compound, space group, method, calculated VBM–CBM gap [eV]
CsPSO6, "P21/m, No. 11", HSE06, 7.07
LiSiP, "Cmcm, No. 63", HSEsol, 0.00
RhPd3, "Pm-3m, No. 221", PBE, 0.00
Y2Mg7S10, C2/m, HSE06, 3.35
LiAgSe, "P1, No. 1", HSE06, 1.46
Sr2MgAs2, Cmc21, HSE06, 1.84
Na2AuP, "Cmcm, No. 63", r²SCAN+rVV10, 0.48
AgBi2VO6, Cc, r²SCAN, 2.34